Calculated properties

hexagonal pentatitanium trisilicide (Ti₅Si₃) (P6₃/mcm), In incorporated on the Ti sublattice, energetically preferred site among the inequivalent ones; r2SCAN; local magnetic moment on In 0 Bohr magnetons; relaxation volume 4.3 Å^3; d_min(In-Si) 2.65 Å; d_min(In-Ti) 3.05 Å